At the rigid-ion Morse (force field) level, zinc metasilicate [R3c] shows a wavenumber of the lowest-lying optical phonon at the Brillouin zone centre (negative if imaginary) of 169.0 1/cm.